First-principles data

We ran DD-RSH-CAM on the Cl(O) defect in sinoite (Si2ON2) (remark: this charge state isn't settled) and found that its distance between Cl and its nearest neighbor Si in the -2 charge state is 2.40 Å, its chlorine displacement from the lattice site in the -2 charge state is 1.94 Å, its distance between Cl and its nearest neighbor Si in the -3 charge state is 2.44 Å and its chlorine displacement from the lattice site in the -3 charge state is 1.97 Å.